First-principles data

At the r²SCAN level, AsN9 [P21/c] shows a shear modulus μ of 6 GPa and an E of 14 GPa. According to r²SCAN+rVV10, Mo2S3 (molybdenum(III) sulfide) [P21/m] has a shear modulus μ of 69 GPa and an E of 172 GPa. According to r²SCAN, Zr3ON [C2/m] has a shear modulus μ of 87 GPa and an E of 225 GPa. At the r²SCAN level, zinc-blende BeSe [F-43m] shows a shear modulus μ of 57 GPa and an E of 138 GPa. According to r²SCAN+rVV10, HgZn2Te3 [Imm2] has a shear modulus μ of 21 GPa and an E of 54 GPa. According to r²SCAN+rVV10, Ag24RhP7Te32 [P1] has a shear modulus μ of 12 GPa and an E of 31 GPa. At the r²SCAN level, Tl4V2O7 (thallium pyrovanadate) [P-3m1] shows a shear modulus μ of 14 GPa and an E of 38 GPa. At the r²SCAN level, La2CuIn3 [P3m1] shows a shear modulus μ of 36 GPa and an E of 90 GPa.